{"formula": "ScSnSe2I (100)", "sg": "I-4m2, tetragonal", "case": "slab thickness = 9.0 Å", "xc": "BLYP", "conduction band minimum below the vacuum level [eV]": 4.0}